We ran transition-state theory on rev-vdW-DF2//r²SCAN+rVV10 on the reaction [C6H6N]* + GaCl3 → Cl* + [C6H6N]GaCl2 at a full inhibitor layer of aniline (bound by aniline → C6H6N* + ½ H2; 4.5 per nm²) on bare TiN(100) (1.78 nm² cell, gas at 10 Pa) (remark: not checked against measurements; an unconfirmed saddle; with estimated vibrations) and found that its log10 of the reverse rate constant in s⁻¹ (250 °C) is 8.3 and its log10 of the reaction probability per collision (250 °C) is -13.4. When the reaction [C6H5N]H* + SiH2(NEt2)2 → [C6H5N]SiH2(NEt2)* + HNEt2 (SiH2(NEt2)2 = bis(diethylamino)silane) at a full inhibitor layer of aniline (bound by aniline → C6H6N* + ½ H2; 5.4 per nm²), less one molecule per cell, on bare Cu(111) surface (1.48 nm² supercell) is calculated with r²SCAN+rVV10 (remark: not checked against measurements; a higher saddle may lie on the way; an unconfirmed saddle), the transition-state energy (relative to the separated reactants) is 1.91 eV and the activation barrier (from the adsorbed state) is 2.50 eV. When the reaction [C4H9S]* + Mo(NMe2)4 → NMe2* + [C4H9S]Mo(NMe2)3 (Mo(NMe2)4 = tetrakis(dimethylamido)molybdenum) at a full inhibitor layer of butanethiol (bound by BuSH → C4H9S* + ½ H2; 6.1 per nm²) on bare W(110) surface (supercell area 1.48 nm², p_gas = 10 Pa) is calculated with transition-state theory on optB88-vdW//r²SCAN+rVV10 (remark: not checked against measurements; a structure isn't fully relaxed; an inhibitor lifts off the surface, over an unknown barrier; from a constrained structure, not a true saddle; its electronic state is in doubt; with estimated vibrations), the log10 of the rate constant of the reaction from the adsorbed state in s⁻¹ (250 °C) is -68.0. We ran transition-state theory on ωB97M-V//r²SCAN+rVV10 on MoOCl4 adsorbed on low-cristobalite SiO₂(101) carrying 4.9 surface-bound Cl per nm² (supercell area 1.63 nm², p_gas = 10 Pa) (remark: not checked against measurements) and found that its log10 of the equilibrium fractional coverage by the intact molecule, ignoring reactions (250 °C) is -8.5. We ran optB88-vdW//r²SCAN+rVV10 on the reaction C4H9S* + H* → BuSH at a full inhibitor layer of butanethiol (bound by BuSH + OH* → C4H9S* + H2O; 3.8 per nm²) on hydroxylated monoclinic HfO2(-111), with 2.3 terminal OH and 2.3 bridging OH per nm² (1.31 nm² cell) (remark: r2SCAN+rVV10 missed its lab check on layers' densities and losses; the saddle may be that of another motion) and found that its activation barrier is 0.75 eV. We ran transition-state theory on r²SCAN+rVV10 on the reaction Mn(EtCp)2 → C14H17Mn* + H* (by C-H scission; Mn(EtCp)2 = bis(ethylcyclopentadienyl)manganese) on bare Ru(0001) surface (supercell area 1.01 nm², p_gas = 10 Pa) (remark: this method missed its lab check on sticking probabilities; crowded by its periodic images; other bonds change too) and found that its log10 of the reverse rate constant in s⁻¹ (250 °C) is 3.2. When bis(acetylacetonato)dicarbonylruthenium adsorbed on amorphous Si₃N₄ surface with 4.3 NH₂ nm⁻² and 4.3 NH nm⁻² (2.33 nm² supercell) is calculated with transition-state theory on rev-vdW-DF2//r²SCAN+rVV10 (remark: not checked against measurements; one patch of a glass that a learned potential made; the slab has a lower form), the Arrhenius activation energy of molecular desorption (250 °C) is 0.76 eV, the log10 of the rate constant of molecular desorption in s⁻¹ (150 °C) is 10.5 and the log10 of the rate constant of molecular desorption in s⁻¹ (250 °C) is 12.3. When tricarbonyl(trimethylenemethane)ruthenium adsorbed on a full inhibitor layer of butylphosphonic acid (bound by BuPO3H2 + OH* → PC4H10O3* + H2O; 3.8 per nm²), less one molecule per cell, on native-oxide model for ruthenium consisting of a disordered RuO₂ layer on Ru(0001) with 3.8 OH per square nanometre (1.57 nm² supercell) is calculated with rev-vdW-DF2//r²SCAN+rVV10 (remark: not checked against measurements; its electronic state is in doubt; one patch of a glass that a learned potential made; the reference layer relaxed to a lower form), the molecular adsorption energy (negative if bound) is -0.51 eV. We ran transition-state theory on r²SCAN+rVV10 on the reaction O-H* + MoO2Cl2 → O-MoO2Cl* + HCl at a full inhibitor layer of butylphosphonic acid (bound by BuPO3H2 + OH* → PC4H10O3* + H2O; 1.4 per nm²) on W native oxide, modeled as a-WO₃ with 4.1 OH/nm² (supercell area 1.46 nm², p_gas = 10 Pa) (remark: not checked against measurements; an unconfirmed saddle; one patch of a glass that a learned potential made; with estimated vibrations) and found that its log10 of the net rate per site in s⁻¹, ignoring competing reactions (250 °C) is 1.7, its log10 of the net rate per site in s⁻¹, ignoring competing reactions (400 °C) is 1.1 and its log10 of the net rate per site in s⁻¹, ignoring competing reactions (550 °C) is 0.8.